Computed values

We ran r²SCAN on LiNbO$_3$ (R3c) (LiNbO3-type structure, in compression along [2-1-10], other stresses relaxed) and found that its separation of the niobium–oxygen neighbours most extended by the load at 0% applied compressive strain is 2.135 Å, its separation of the niobium–oxygen neighbours most extended by the load at 0.8% applied compressive strain is 2.151 Å, its separation of the niobium–oxygen neighbours most extended by the load at 2% applied compressive strain is 2.175 Å, its separation of the niobium–oxygen neighbours most extended by the load at 4% applied compressive strain is 2.211 Å, its separation of the niobium–oxygen neighbours most extended by the load at 6% applied compressive strain is 2.248 Å and its separation of the niobium–oxygen neighbours most extended by the load at 8% applied compressive strain is 2.288 Å.